At the HSE06+D3(BJ) level, C6H8N2O2S [P21/c] (remark: doubtful: it includes the strain energy of another functional's geometry) shows a formation energy of -0.28 eV atom⁻¹.